{"compound": "Tl₂ReBr₂Cl₄", "space_group": "I4/mmm, No. 139", "method": "r2SCAN+rVV10", "Néel transition temperature [K]": 26, "molecular-field ordering temperature [K]": 48, "Weiss temperature [K]": -118, "energy width of the spin-wave spectrum [meV]": 14, "fastest spin-wave speed [km/s]": 11, "minimum magnon velocity v_min [km/s]": 3.0}